First-principles data

With RPA+rSE@PBEsol//r²SCAN+rVV10, we obtain for H2S/α-cristobalite SiO2(101), single-silanol density 4.9 nm⁻² (0.61 intact molecules per nm²) (remark: the same calculation in CCSD(T)-corrected RPA+rSE missed its lab check) an adsorption energy (negative if bound) of -0.37 eV.